Simulation summary

With r2SCAN meta-GGA, we obtain for a Zn atom (bonded to 4 O; to 5 O without the defect; 3.91 Å from the defect) at an O vacancy (charge +2; the missing O was bonded to 4 Zn; nearest metals Zn at 2.0 Å, Zn at 2.1 Å, Zn at 2.3 Å, Zn at 2.5 Å and Zn at 3.3 Å) in a-InZnO (In:Zn = 1:5) (remark: not checked against measurements; a learned potential made the glass; includes a lasting rearrangement of the glass; without the cell's charged background, about 0.2 eV higher per unit of positive charge; with the core hole its sign may differ) an initial-state Zn 1s binding-energy shift (relative to its element's mean in the defect-free film) of -0.15 eV and an initial-state Zn 1s binding-energy shift (relative to the same atom without the defect) of 0.35 eV.

With r2SCAN meta-GGA, we obtain for a Zn atom (bonded to 4 O; 3.69 Å from the defect) at an O vacancy holding one H (charge +1; as H on metal; the missing O was bonded to 4 Zn; nearest metals Zn at 1.9 Å, Zn at 2.0 Å, Zn at 2.0 Å, Zn at 3.0 Å and Zn at 3.5 Å) in amorphous In-Zn oxide (In:Zn = 1:3) (remark: not checked against measurements; a learned potential made the glass; without the cell's charged background, about 0.2 eV higher per unit of positive charge; with the core hole its sign may differ) an initial-state Zn 1s binding-energy shift (relative to its element's mean in the defect-free film) of 0.30 eV and an initial-state Zn 1s binding-energy shift (relative to the same atom without the defect) of 0.28 eV.

Calculations on a Zn atom (bonded to 5 O; 2.41 Å from the defect) at interstitial H (charge -1; as a hydroxyl; nearest metals Zn at 2.3 Å, Zn at 2.4 Å, Ga at 2.7 Å, Zn at 2.9 Å and Ga at 3.0 Å) in amorphous In-Ga-Zn-O (In:Ga:Zn = 2:1:3) with r2SCAN meta-GGA (remark: not checked against measurements; a learned potential made the glass; it may ionize in a larger cell; metals trap two of the electrons, and in HSE06 such forms are almost never as stable as charge +1; without the cell's charged background, about 0.2 eV higher per unit of positive charge; with the core hole its sign may differ) yield an initial-state Zn 1s binding-energy shift (relative to its element's mean in the defect-free film) of -0.34 eV and an initial-state Zn 1s binding-energy shift (relative to the same atom without the defect) of -0.11 eV.

With r2SCAN meta-GGA, we obtain for a Zn atom (bonded to 4 O; 3.81 Å from the defect) at an O vacancy holding one H (charge -1; as H on metal; the missing O was bonded to 4 Zn; nearest metals Zn at 1.8 Å, Zn at 1.8 Å, Zn at 2.0 Å, Zn at 2.2 Å and Ga at 3.1 Å) in a-GaZnO (Ga:Zn = 1:2) (remark: not checked against measurements; a learned potential made the glass; it may ionize in a larger cell; metals trap two of the electrons, and in HSE06 such forms are almost never as stable as charge +1; without the cell's charged background, about 0.2 eV higher per unit of positive charge; with the core hole its sign may differ) an initial-state Zn 1s binding-energy shift (relative to its element's mean in the defect-free film) of -0.37 eV and an initial-state Zn 1s binding-energy shift (relative to the same atom without the defect) of -0.05 eV.